DFT results

When the (010) surface of La₆NO₅ (C2/m) (5.4 Å slab) is calculated with DFT (PBEsol), the workfunction is 2.35 eV. We ran r2SCAN meta-GGA on the (001) surface of CuSr₂P₂O₈ (C2/m) (12.6 Å slab) (remark: not the ground state) and found that its electron affinity (EA) is 4.48 eV. When AsSeCl (C2/m) is calculated with PBEsol+D3, the K0 is 32 GPa. When a Mo_Al center in Rh2O3(II)-type aluminum(III) oxide (doped with 12.5% molybdenum) is calculated with HSE06 hybrid DFT, the calculated width of the largest electronic gap close to EF is 3.672 eV, the calculated E_gap (HOMO-LUMO) is 3.672 eV and the total spin moment per cell is 3 Bohr magnetons. Experiment gives undoped Al2O3 (phase not stated) a band gap of 8.7 eV (approximate value). We ran HSE06 hybrid DFT on a neutral V_Se center (3-fold site) in barium copper selenide (BaCu₄Se₃) (Cmcm) (simulation box of 32 atoms) and found that its calculated width of the largest electronic gap close to EF is 1.105 eV and its calculated E_gap (HOMO-LUMO) is 1.105 eV. We ran DFT (PBEsol) on a Cd_In center (next to 2 In and 8 Sb) in In₆AsSb₅ (P4mm) (site fraction 1/12) and found that its average DOS within approximately ±0.4 eV of the Fermi level is 0.420 states/eV per atom. We ran r2SCAN meta-GGA on the (100) surface of Ti-Rh-Cu compound TiRhCu₂ (I4/mmm) (3.6 Å slab) and found that its average nearest-neighbor distance ⟨dNN⟩ is 2.409 Å, its extent of the slab's atomic coordinates along the surface normal is 1.684 Å and its closest atom–atom distance is 2.360 Å. When the Au-Ag-Pd-In compound AuAgPd₂In₂ (Cm) is calculated with r2SCAN meta-GGA, the atomic volume is 17.5 Å³ per atom. We ran DFT (PBEsol) on the (010) surface of GaIn₄As₄Sb (Cm) (4.3 Å slab) and found that its surface energy σ is 0.43 J m-2. When a neutral C interstitial in NbIr2Rh (P4/mmm) (32-atom cell, from the pure elements) is calculated with r2SCAN meta-GGA, the formation energy is 1.56 eV. When F substituting for O in BaB2PbO6 (R-3) (1 in 24) is calculated with HSE06 hybrid DFT, the ΔE_sub is -0.67 eV. When manganese hafnium arsenide (MnHfAs₂) (P-3m1) is calculated with DFT (PBEsol), the average DOS within approximately ±0.4 eV of the Fermi level is 0.505 states/eV per atom, the near-EF spin polarization is -10.81 % and the highest spin moment of any atom is 3.168 Bohr magnetons. When lithium barium strontium antimonide (Li₂BaSrSb₂) (P-3m1) is calculated with DFT-LDA, the harmonic mean of the directional hole effective masses is 0.175 mₑ. When cesium iron selenide (CsFe₂Se₃) (Cmcm) is calculated with r2SCAN meta-GGA, the net magnetic moment μ is 0.83 Bohr magnetons per atom. When a Cd_Tl center in potassium thallium iodide (KTlI₂) (R-3m) (site fraction 1/7) is calculated with rVV10 (remark: doubtful: it includes the strain energy of another functional's geometry), the ΔE_sub is 1.30 eV. When the (110) surface of Ti-Au-Cu-In compound TiAuCuIn (F-43m) (6.8 Å slab) is calculated with r2SCAN meta-GGA, the surface energy σ is 1.26 J m-2. We ran r2SCAN meta-GGA on the (110) surface of Y-Fe-Ga compound Y₈FeGa₂ (C2/m) (9.5 Å slab) and found that its average nearest-neighbor distance ⟨dNN⟩ is 2.817 Å, its extent of the slab's atomic coordinates along the surface normal is 9.053 Å and its closest atom–atom distance is 2.583 Å. When the (11-20) surface of GaInAsSb (P3m1) (4.3 Å slab) is calculated with DFT (PBEsol), the electron affinity (EA) is 3.75 eV. We ran HSEsol on the (100) surface of HfNb5C4 (C2/m) (19.9 Å film) and found that its workfunction is 4.39 eV. We ran r2SCAN meta-GGA on Ca substituting for Zr in ZrGeO4 (I41/a) (1 in 4) and found that its calculated width of the largest electronic gap close to EF is 4.270 eV and its calculated E_gap (HOMO-LUMO) is 0.000 eV. When a P_Se center in rubidium iron selenide (RbFeSe₂) (C2/c) (site fraction 1/16) is calculated with r2SCAN+rVV10 (remark: doubtful: it includes the strain energy of another functional's geometry), the ΔE_sub is 1.97 eV. When the (100) surface of Mg-Zr compound Mg₄Zr₅ (I4/mmm) (9.4 Å slab) is calculated with DFT (PBEsol), the surface energy σ is 1.61 J m-2. When an Ag_Zn center (site 1 of 4) in Ti-Nb-Zn compound Ti₃NbZn₈ (P3m1) (site fraction 1/24) is calculated with DFT (PBEsol), the ΔE_sub is 0.58 eV. We ran SOGGA on a (101) film of Ta5Nb2 (about 10 Å thick ({710} on the underlying cubic axes), with W for the outermost Ta) and found that its average DOS within approximately ±0.2 eV of the Fermi level is 1.053 states/eV per atom.